Computed values

InGaN2 (No. 8) ((010) in-plane biaxial strain of +1.2%) was studied in GFN1-xTB (tight binding), where its energy difference ΔE with respect to the unstrained lattice equals 2.123 meV atom⁻¹ and its average in-plane stress (tensile positive) equals 1.890 GPa.